First-principles data

At the r2SCAN level, a lanthanum dopant on a niobium site in D022 Al₃Nb (1 in 9) shows an electronic density of states near the Fermi level (within about 0.4 eV) of 0.215 states/eV per atom. At the HSE06 level, ZnAgPSO₃ (P1) shows an effective mass of electrons of 0.37 m₀. At the PBEsol level, an indium dopant on a germanium site in Al₂Cu₉Ge (P4/mmm) (1 in 4) shows an electronic density of states near the Fermi level (within about 0.4 eV) of 0.292 states/eV per atom. At the BLYP+D3 level, a Cd₄S₃Te(11-20) slab (R3m) (10.6 Å film) shows a computed E_gap of 1.25 eV.